Computed values

formula	space group	case	theory	remark	energy relative to the R-3m structure [meV/atom]
zinc selenide	P6₃/mmc	-	LDA	doubtful: it includes the strain energy of another functional's geometry	137.4
TaCo₃	P6₃/mmc	-	PET-OMat-S (machine-learned potential)	-	1.10
Ba₂Rh₂Zn	C2/c	-	mBEEF	doubtful: it includes the strain energy of another functional's geometry	70.35
Na₅InF₈	I4̄	-	GGA-PBEsol	-	21.93
SeS2	P63/mmc	-	RPA@r2SCAN	-	276.7
MgIn2Se4	Fd-3m	-	MACE-MPA-0+D3(BJ) (machine-learned potential)	-	20.83
sodium bismuth sulfide	R3̄m	P3̄m1 before relaxation	BLYP	doubtful: it includes the strain energy of another functional's geometry	0.18
zirconium ditelluride	Pa3̄	-	vdW-DF3-opt1	doubtful: it includes the strain energy of another functional's geometry	260.1